Simulation summary

## SnSi2O6 (C222)
HSEsol results
calculated band-gap energy: 5.08 eV

## ZnSe (zinc monoselenide), (10-10) film, around 14 Å in thickness
DFT-PBE results
calculated band-gap energy: 1.70 eV

## ZnO, (100) film, about 11 Å thick, with Mg for the outermost Zn
HSEsol results
calculated band-gap energy: 2.97 eV

## Ga1 Sb1 Te3 (R3m), sheet, 3-layer slab
DFT-r2SCAN results
calculated band-gap energy: 0.00 eV